Formula	Space group	Theory	Remark	Mixing enthalpy with respect to P6̄m2 ZrTi₂ and P6̄m2 ZrNb₂ [meV per atom]
Zr₂Ti₃Nb	P6̄m2	PBEsol	doubtful: the cell and its end members may not have kept one structure	15.54